Calculated properties

| Crystal | Symmetry | Case | Functional | Result | experiment |
|---|---|---|---|---|---|
| rutile GeO2 | P42/mnm | +3% biaxial strain in the (100) plane | GGA-PBEsol | longitudinal acoustic velocity (polycrystalline average) 7.844 km s⁻¹; isotropic aggregate V_S 4.584 km s⁻¹; Θ_D (elastic) 709.9 K | unstrained GeO2 (rutile, P42/mnm): longitudinal speed of sound = 8.56 km/s (298 K), transverse speed of sound = 4.9 km/s (298 K); unstrained GeO2 (tetragonal, P42/mnm): Debye temperature = 870 K |
| lanthanum hexaboride | #221 | - | WC | N(E) within ~0.2 eV of E_F 0.134 states/eV per atom | - |